SrCu(SeO3)2 (C2/c) by r²SCAN and HSE06 => frequency of the most intense IR-active phonon 652 cm-1, intensity of the strongest IR band 1762 km/mol, summed IR intensity ΣI_IR 4913 km/mol, highest polar LO phonon frequency 865 cm-1
ZnAl2S4 (I-42m, no. 121) by r2SCAN meta-GGA => frequency of the most intense IR-active phonon 413 cm-1, intensity of the strongest IR band 881 km/mol, summed IR intensity ΣI_IR 2849 km/mol, highest polar LO phonon frequency 527 cm-1
La2ZnCrO6 (P-1) by r²SCAN+U and HSE06 => frequency of the most intense IR-active phonon 235 cm-1, intensity of the strongest IR band 1351 km/mol, summed IR intensity ΣI_IR 11416 km/mol, highest polar LO phonon frequency 713 cm-1
Mg2RuH4 (Cmcm, no. 63) by r2SCAN meta-GGA => frequency of the most intense IR-active phonon 1678 cm-1, intensity of the strongest IR band 934 km/mol, summed IR intensity ΣI_IR 4363 km/mol, highest polar LO phonon frequency 1909 cm-1
Sr2Mg2P3 (C2/m, no. 12) by r2SCAN meta-GGA => frequency of the most intense IR-active phonon 308 cm-1, intensity of the strongest IR band 612 km/mol, summed IR intensity ΣI_IR 3305 km/mol, highest polar LO phonon frequency 381 cm-1
BiO(IO3) (Pca2_1, no. 29) by r²SCAN+rVV10 and r²SCAN => frequency of the most intense IR-active phonon 624 cm-1, intensity of the strongest IR band 1139 km/mol, summed IR intensity ΣI_IR 6108 km/mol, highest polar LO phonon frequency 776 cm-1
Sr2YWO6 (C2/m, no. 12) by r²SCAN+U and HSE06 => frequency of the most intense IR-active phonon 555 cm-1, intensity of the strongest IR band 1752 km/mol, summed IR intensity ΣI_IR 10925 km/mol, highest polar LO phonon frequency 749 cm-1
rhombohedral perovskite CsGeBr3 by r²SCAN+rVV10 and r²SCAN => frequency of the most intense IR-active phonon 131 cm-1, intensity of the strongest IR band 781 km/mol, summed IR intensity ΣI_IR 1151 km/mol, highest polar LO phonon frequency 210 cm-1
β-Mn2V2O7 (C2/m, no. 12) by PBEsol+U => frequency of the most intense IR-active phonon 627 cm-1, intensity of the strongest IR band 3638 km/mol, summed IR intensity ΣI_IR 14863 km/mol, highest polar LO phonon frequency 954 cm-1
Ge2O3 (R-3, no. 148) by r²SCAN+rVV10 and r²SCAN => frequency of the most intense IR-active phonon 470 cm-1, intensity of the strongest IR band 1904 km/mol, summed IR intensity ΣI_IR 4114 km/mol, highest polar LO phonon frequency 736 cm-1
Cs3Lu2Cl9 (R-3c, no. 167) by r²SCAN+rVV10 and r²SCAN => frequency of the most intense IR-active phonon 271 cm-1, intensity of the strongest IR band 492 km/mol, summed IR intensity ΣI_IR 1578 km/mol, highest polar LO phonon frequency 298 cm-1
ScInS3 (P21/m) by r²SCAN+rVV10 and r²SCAN => frequency of the most intense IR-active phonon 246 cm-1, intensity of the strongest IR band 763 km/mol, summed IR intensity ΣI_IR 2708 km/mol, highest polar LO phonon frequency 416 cm-1
InPS4 (C2/m) by r²SCAN+rVV10 and r²SCAN => frequency of the most intense IR-active phonon 485 cm-1, intensity of the strongest IR band 692 km/mol, summed IR intensity ΣI_IR 2200 km/mol, highest polar LO phonon frequency 604 cm-1
Ba2Y(BO3)2Cl (P2_1/m, no. 11) by r2SCAN meta-GGA => frequency of the most intense IR-active phonon 1183 cm-1, intensity of the strongest IR band 1940 km/mol, summed IR intensity ΣI_IR 8826 km/mol, highest polar LO phonon frequency 1401 cm-1
Y3O4Br (Cmcm, no. 63) by r2SCAN meta-GGA => frequency of the most intense IR-active phonon 384 cm-1, intensity of the strongest IR band 1808 km/mol, summed IR intensity ΣI_IR 6049 km/mol, highest polar LO phonon frequency 628 cm-1
V5O12 (C2) by r²SCAN+U and HSE06 => frequency of the most intense IR-active phonon 650 cm-1, intensity of the strongest IR band 7747 km/mol, summed IR intensity ΣI_IR 29483 km/mol, highest polar LO phonon frequency 1074 cm-1